We ran B3LYP-D4/C-PCM with no outer waters on aqueous [TaO(C2H4NO2)2(OH)2]⁻ (pentagonal bipyramidal, singlet, ligand bound by 2 amine N and 2 carboxyl O; ligand, in any protonation state: glycinate) and found that its shortest bond length from Ta to the ligand's carboxyl O is 2.157 Å, its longest bond length from Ta to the ligand's carboxyl O is 2.167 Å, its shortest bond length from Ta to the ligand's amine N is 2.307 Å, its longest bond length from Ta to the ligand's amine N is 2.315 Å, its bond length from Ta to oxo is 1.802 Å and its shortest bond length from Ta to hydroxide is 2.014 Å.